formula & case & method & remark & initial-state O 1s binding-energy shift (relative to its element's mean in the defect-free film) [eV] & initial-state O 1s binding-energy shift (relative to the same atom without the defect) [eV] \\
\hline
low-density amorphous InGaZnO$_{4}$ (5.24 g/cm³) & O atom (bonded to 3 In and 1 Ga; 3.57 Å from the defect) at interstitial H (charge -1; as a hydroxyl; nearest metals Ga at 2.5 Å, In at 2.6 Å, In at 2.8 Å, In at 2.8 Å and In at 3.1 Å) & r²SCAN & not checked against measurements; a learned potential made the glass; metals trap two of the electrons, and in HSE06 such forms are almost never as stable as charge +1; without the cell's charged background, about 0.2 eV higher per unit of positive charge; with the core hole its sign may differ & 0.18 & 0.17 \\